{"formula": "Sc₃RhCo₂(110) surface", "sg": "P4/mmm", "case": "t_film = 8.8 Å", "xc": "HSE06", "D(E) averaged from about 0.2 eV below to about 0.2 eV above EF [states/eV per atom]": 0.412, "spin polarization near the Fermi level [%]": -10.62, "highest spin moment of any atom [μ_B]": 1.714}